DFT results

compound & space group & case & method & remark & result \\
\hline
β-Si3N4 & P63/m & Mg on Si's site next to Si on N's site, on the N site with 3 Si neighbours at a mean 1.74 Å, net spin 1 μB at charge +2 and 0 μB at charge +1, in a metastable form at charge +1 & HISS & it has rearranged away from the named sites; a lower electronic state was found; other motions may carry the capture; such barriers missed their lab check, and real ones can be far lower & Marcus capture barrier (electron capture at charge +2) 0.96 eV \\
β-Ga2O3 & No. 12 & substitutional Hf on the Ga site complexed with a Ga monovacancy, Ga sites with 4 O ligands, mean bond length 1.84 Å, and 4 O ligands, mean bond length 1.84 Å, net spin moment 2 μB when the charge is +2 and 1 μB when it is +1 & DFT-HSE06 & one charge is never the lowest (negative U); the pair isn't bound at some charges; the carrier changes its orbital on the way; one vibration describes it poorly; such barriers missed their lab check, and real ones can be far lower & Marcus capture barrier (electron capture at charge +2) 0.12 eV \\
c-In2O3 & - & substitutional Ga on the In site complexed with an In monovacancy, first In site 6-coordinate by O, mean 2.19 Å, second In site 6-coordinate by O, mean 2.19 Å, spin-only moments 1 μB (charge -2) and 0 μB (charge -3), charge -3 in a higher-lying local minimum & DFT-HSE06 & one charge is never the lowest (negative U); the carrier changes its orbital on the way; the host also self-traps holes; such barriers missed their lab check, and real ones can be far lower & Marcus capture barrier (hole capture at charge -3) 0.18 eV \\
zinc-blende GaAs & F-43m & S on As's site next to a vacancy of As, net spin 1 μB at charge +1 and 0 μB at charge 0 & DFT-HSE06 & one charge is never the lowest (negative U); one vibration describes it poorly; from an extrapolated curve; such barriers missed their lab check, and real ones can be far lower & Marcus capture barrier (hole capture at charge 0) 0.00 eV \\
m-ZrO2 & - & interstitial N atom, net magnetization 0 μB (q = -1), 1 μB (q = -2) & DFT-r2SCAN & a lower electronic state was found; one charge is never the lowest (negative U); one vibration describes it poorly; the host also self-traps holes; from an extrapolated curve; such barriers missed their lab check, and real ones can be far lower & Marcus capture barrier (hole capture at charge -2) 0.06 eV \\
rhombohedral LaAlO3 & R-3c & Cu on Al's site, net spin 2 μB at charge 0 and 1 μB at charge -1 & HISS & such barriers missed their lab check, and real ones can be far lower & Marcus capture barrier (electron capture at charge 0) 1.73 eV; classical capture barrier from the configuration-coordinate curves (hole capture at charge -1) 0.29 eV; Marcus capture barrier (hole capture at charge -1) 0.22 eV \\
wurtzite GaN & - & substitutional Al on the Ga site complexed with a Ga monovacancy, net magnetization 3 μB (q = 0), 2 μB (q = -1) & DFT-r2SCAN & the spin is unsure; such barriers missed their lab check, and real ones can be far lower & Marcus capture barrier (electron capture at charge 0) 0.72 eV; classical capture barrier from the configuration-coordinate curves (hole capture at charge -1) 0.27 eV; Marcus capture barrier (hole capture at charge -1) 0.23 eV \\
quartz (SiO2) & No. 154 & substitutional F on the O site complexed with an O monovacancy, net magnetization 0 μB (q = +1), 1 μB (q = 0) & DD-r²SCAN & one vibration describes it poorly; such barriers missed their lab check, and real ones can be far lower & Marcus capture barrier (hole capture at charge 0) 1.92 eV \\
3C-SiC & F-43m & Sc on Si's site, net spin 1 μB at charge 0 and 0 μB at charge -1 & DFT-r2SCAN & from an extrapolated curve; such barriers missed their lab check, and real ones can be far lower & Marcus capture barrier (electron capture at charge 0) 0.81 eV; classical capture barrier from the configuration-coordinate curves (hole capture at charge -1) 0.00 eV; Marcus capture barrier (hole capture at charge -1) 0.00 eV \\
cubic Y2O3 & - & substitutional Bi on the Y site, on Y bonded to 6 O at 2.28 Å on average, magnetization 0 μB per cell at charge -2 and 1 μB per cell at charge -3, not the lowest-energy form at charge -3 & DD-r²SCAN & one charge is never the lowest (negative U); from an extrapolated curve; such barriers missed their lab check, and real ones can be far lower & Marcus capture barrier (electron capture at charge -2) 0.19 eV \\
diamond cubic Si & No. 227 & substitutional Pt impurity complexed with an interstitial C atom, total magnetic moment 1 μB for q = +1 and 0 μB for q = 0, metastable configuration at q = +1 & DFT-HSE06 & the same atoms are lower as another defect; the spin is unsure; such barriers missed their lab check, and real ones can be far lower & Marcus capture barrier (electron capture at charge +1) 1.96 eV; Marcus capture barrier (hole capture at charge 0) 0.00 eV \\